[r²SCAN] diffusion of the pair of substitutional S and a vacancy on Al sites in bulk L12 Al3Sc (remark: not checked against measurements): migration activation energy = 1.40 eV
[RPBE] W in Im-3m, C migration by the interstitial mechanism, path: the lowest for long-range travel: migration barrier E_m = 1.50 eV
[RPBE] diffusion of the Ni self-interstitial along the Σ7 (321)[-111] symmetric tilt grain boundary in CsCl-type NiAl (remark: not checked against measurements; may depend on the cell's width): activation energy for migration along [14̄5] = 1.29 eV, minimum migration barrier over directions, relative to the bulk value = 0.32 eV, migration barrier in the easiest direction minus the bulk's, plus the segregation energy = -2.64 eV
[HSE] wurtzite GaN in P63mc, S migration by the vacancy mechanism, path: the lowest for long-range travel within one plane, on N's site, paired with a vacancy of N, charge +2 (remark: the pair may not be bound; not checked against measurements): migration barrier E_m = 4.36 eV
[optB86b-vdW on r²SCAN geometries] tetragonal Ta in P4₂/mnm, #136, Si hopping between interstitial positions (remark: not checked against measurements; activation energies built on it missed their lab check): migration energy for three-dimensional diffusion = 1.18 eV
[RPBE] orthorhombic Al₃Ni in Pnma, #62, V_Ni defect (remark: the same calculation in r2SCAN missed its lab check on diffusion in compounds): migration barrier along b = 2.06 eV, activation energy for diffusion along b (formation + migration), stoichiometric crystal at 300 °C = 3.04 eV
[GGA-PBEsol] orthorhombic HfO₂ in Pca2₁, #29, diffusion of the Si_Hf-V_Hf complex, path: the lowest for long-range travel along one line, charge -4 (remark: not checked against measurements): migration barrier E_m = 3.12 eV
[r²SCAN] hexagonal TaN in P6̄m2, #187, Ti hopping between interstitial positions (remark: not checked against measurements; a lower path may be missing): E_m in the (001) plane = 2.32 eV, upper bound on the 3D migration barrier = 2.63 eV, solution energy at the highest saddle point, relative to bulk Ti = 13.37 eV
[GGA-PBEsol] diffusion of the Rh vacancy in bulk CsCl-type RhAl (remark: not checked against measurements): migration activation energy = 3.57 eV
[HSE] c-In₂O₃, diffusion of the Sn_In-V_In complex, path: the lowest for long-range travel, charge -2 (remark: not checked against measurements): migration barrier E_m = 2.78 eV
[GGA-PBEsol] aluminum adatom on a (111)-oriented, Al-terminated surface of CsCl-structure OsAl, unreconstructed surface, lowest-energy termination (remark: the same calculation in r2SCAN missed its lab check on pure metals' adatoms; this ideal face wouldn't be stable in equilibrium): diffusion barrier E_m = 0.93 eV
[GGA-PBEsol] hcp Ru in P6₃/mmc, #194, diffusion of the Zr_Ru-V_Ru complex, path: the lowest for long-range travel: migration barrier E_m = 2.66 eV
[RPBE] diffusion of the Ti self-interstitial along the (113) twin boundary in C54 TiSi2, axes ordered a < b < c (remark: not checked against measurements; a path might leave an antisite behind; may depend on the cell's width): activation energy for migration along [11̄0] = 1.62 eV, migration barrier in the plane, perpendicular to [11̄0] = 2.38 eV, minimum migration barrier over directions, relative to the bulk value = 0.67 eV, migration barrier in the easiest direction minus the bulk's, plus the segregation energy = -2.20 eV
[RPBE] fcc Ir in Fm-3m, Ir migration by the vacancy mechanism, path: a nearest-neighbour hop: migration barrier E_m = 2.50 eV
[optB86b-vdW on r²SCAN geometries] tetragonal Nb₄N₃ in I4/mmm, #139, Cu hopping between interstitial positions (remark: not checked against measurements; a lower path may be missing): E_m in the (001) plane = 3.76 eV, upper bound on the 3D migration barrier = 5.37 eV, solution energy at the highest saddle point, relative to bulk Cu = 6.48 eV
[GGA-PBEsol] tetragonal Ru₂Al₃ in I4/mmm, #139, Alᵢ defect (remark: the same calculation in r2SCAN missed its lab check on diffusion in compounds; uses lower magnetic states in which it wasn't relaxed): basal-plane migration energy = 0.01 eV, activation enthalpy of diffusion perpendicular to c, ΔH_f + ΔH_m, at stoichiometry and 300 °C = 5.15 eV